First-principles data

TiTaSe4 in C2/m was studied in r²SCAN (remark: doubtful: it includes the strain energy of another functional's geometry), where its ΔHf equals -0.85 eV per atom.